## an N dangling bond (backed by three Ga) near the interface of Al2SiO5 on GaN(0001), 1.1 Å into the GaN from interface 2, the N face, (000-1), of GaN against Al2SiO5, total charge +1, reaction: among the atoms of N-H + H on an anion, a step that breaks N-H and O-H and forms N-H and O-H
HSE06 results
remark: one path at one site in one model; the reactants have a lower arrangement; not checked against measurements
energy of the initial state relative to the neutral dangling bond alone, H2 in the gas and a hole at the valence edge of GaN: -4.35 eV